Simulation summary

Within GGA-PBEsol, Au substituting for Ni (next to 12 Ni) in Fe2Ni5 in R-3m (5% Au) is found to have a N(E) within ~0.4 eV of EF of 1.247 states/eV per atom, a spin polarisation near the Fermi level of -45.05 %, a net μ_spin per cell of 31.37 μB and a maximum site-projected spin moment of 2.493 μB.